4H-silicon carbide was studied in LDA (VWN), where its computed band gap equals 2.2 eV. In the lab, SiC (P63mc) shows a band gap of 3.26 eV (4H, 300 K).
Within PBE+D3, InBP₂ [#160] (+1% equibiaxial strain in (0001)) (remark: doubtful: the gap is so narrow that the bands may be crossed or inverted) is found to have a computed band gap of 0.1 eV.
ZnSiPAs [#24] was studied in DFT (LDA), where its computed band gap equals 1.0 eV.
Within GW (G0W0@PBE), cubic cesium germanium iodide [#221] (cell parameters taken from RbGeI₃) is found to have a computed band gap of 0.7 eV. In the lab, unstrained CsGeI3 (perovskite) shows a band gap of 1.6 eV.
Within GW (G0W0@PBE), Mg₃CTe [#221] is found to have a computed band gap of 1.2 eV.
Within PBEsol+D3(BJ), potassium tetrafluoroindate [#140] is found to have a computed band gap of 3.3 eV.
Hf₂SnO₆ [#71] was studied in DFT-PBEsol, where its computed band gap equals 1.8 eV.
Pb₄SnSe₅ [#139] (+3% biaxial strain in (001), no Poisson relaxation) was studied in hybrid DFT (HSE06), where its computed band gap equals 0.5 eV.
LiSn₂Si₄ [#38] was studied in r²SCAN+rVV10, where its computed band gap equals 0.0 eV.
NbAlN₂ [#174] was studied in DFT (LDA), where its computed band gap equals 0.0 eV.
rutile-type iron(II) fluoride was studied in DFT (r2SCAN), where its computed band gap equals 1.3 eV.
Within GW (G0W0@PBE), LiC [#71] is found to have a computed band gap of 5.5 eV.
Al2NAs [Cm] (on the lattice of Ga2NAs) was studied in WC, where its computed band gap equals 0.0 eV.
Within HSE06@PBE, cubic perovskite CaSnO3 [Pm-3m] is found to have a computed band gap of 3.1 eV. Measurements on CaSnO3 (perovskite, Pnma) find an optical gap of 4.44 eV.
A sheet of Nb₂MoWS₈ was studied in GFN1-xTB (tight binding) (remark: doubtful: so small a gap may close between the k-points), where its computed band gap equals 0.0 eV.
Within DFT-PBEsol, BaSrZr₂O₆ [#38] (-2.4% uniaxial strain parallel to [001]) is found to have a computed band gap of 3.1 eV.